Computed values

Compound	Symmetry	Case	Theory	Remark	Result	experimental value
aluminum	-	(311)-oriented film, about 11 Å thick	DFT (PBEsol)	-	mean density of states in a window of roughly ±0.2 eV centred on E_F 0.426 states/eV per atom	-
boron arsenide	P-6m2	two-dimensional structure, 2 layers	HSE06@PBE	-	E_vac − E_CBM 4.1 eV	-
CdO	-	(110) film, about 9 Å thick, with Mg for the outermost Cd	DFT (r2SCAN)	-	ionization potential 5.6 eV	-
gallium aluminum nitride GaAlN2	P3m1	neutral V_N (next to 1 Al and 3 Ga), 32-atom cell, from the pure elements	SevenNet-l3i5 (machine-learned potential)	-	E_form 4.8 eV	-
titanium orthosilicate	Cmmm	(1 0 0)-oriented surface, 15.6 Å film	DFT (PBE)	-	E_vac − E_CBM 6.5 eV	-
α-ZrSi	Pnma	(001) surface, 10.6 Å film	DFT (LDA)	-	mean density of states in a window of roughly ±0.2 eV centred on E_F 0.698 states/eV per atom	-
alpha-quartz silica	P3221	(0001)-oriented surface, 9.1 Å film	HSE06@PBE	-	E_vac − E_CBM 4.1 eV	SiO2 (amorphous): electron affinity = 0.9 eV (300 K, approximate)
HfPtS2Se2	Pm	Sb_Se (next to 2 Hf and 1 Pt), 1 in 8	PBE+D3(BJ)	-	substitution energy 1.3 eV	-
hafnium manganese arsenide Hf2MnAs2	Cm	-	DFT (r2SCAN)	doubtful	ΔE_mix vs. C2/m Mn3As2 and C2/m Hf3As2 -81.19 meV/atom	-
InBP2	R3m	(11-20)-oriented surface, 7.3 Å film	DFT (r2SCAN)	doubtful: it includes the strain energy of another functional's geometry	surface formation energy 0.2 J/m²	-
W4GeSi7	Amm2	Zn_Si (site 1 of 5), 1 in 21	DFT (PBEsol)	-	mean density of states in a window of roughly ±0.4 eV centred on E_F 0.222 states/eV per atom	-
potarite (PdHg)	-	-	DFT (r2SCAN)	-	lattice constant a 3.070 Å; lattice parameter c 3.748 Å	a = 3.026, c = 3.702 Å (AuCu type)